Within r2SCAN+rVV10, LuGeSe3 [P-31m] is found to have a compression modulus of 29 GPa. the nickel oxide Ni13O14 [R-3] was studied in r²SCAN, where its compression modulus equals 205 GPa. Within r²SCAN, Sc3InO2 [Pmmn] is found to have a compression modulus of 80 GPa. Within r²SCAN, the hafnium titanium niobium nitride Hf3Ti2NbN6 [Cm] is found to have a compression modulus of 271 GPa. CrFeAl4 intermetallic [P1] was studied in r²SCAN, where its compression modulus equals 106 GPa. Within r2SCAN+U, the copper tantalum niobium oxide Cu2Ta3NbO11 [P21] is found to have a compression modulus of 181 GPa. the neodymium titanium oxide Nd2TiO5 [P21/c] was studied in GGA-PBEsol, where its compression modulus equals 75 GPa. Within r2SCAN+rVV10, KMgHF2 [P4/mmm] is found to have a compression modulus of 63 GPa. Within r²SCAN, PbLuBi3Si3O13 [P63] is found to have a compression modulus of 84 GPa. Within r²SCAN, Ga2Si2O7 [C2/c] is found to have a compression modulus of 129 GPa. Ti2MoSi [Ama2] was studied in r²SCAN, where its compression modulus equals 174 GPa. Within r2SCAN+rVV10, the silver beryllium aluminum telluride AgBe3AlTe5 [P1] is found to have a compression modulus of 56 GPa. the gallium aluminum selenide GaAl3Se6 [P3] was studied in r²SCAN, where its compression modulus equals 17 GPa. Li4Al8Nb3VN16 [P21] was studied in r²SCAN, where its compression modulus equals 142 GPa. Within r²SCAN, the manganese cobalt boride Mn3CoB4 [Imm2] is found to have a compression modulus of 249 GPa. the molybdenum rhenium boride MoRe2B [Cmcm] was studied in GGA-PBEsol, where its compression modulus equals 365 GPa.